r2SCAN+rVV10 gives the reaction ZrCl4 → ZrCl3* + Cl* (dissociative adsorption) on bare α-quartz SiO2(0001), closed by siloxane bridges (1.44 nm² cell) a TS bond length of the new Zr-O bond of 2.03 Å, a TS bond length of the new Cl-Si bond of 2.09 Å, a TS bond length of the scissile Zr-Cl bond of 3.46 Å and a TS bond length of the scissile O-Si bond of 2.85 Å.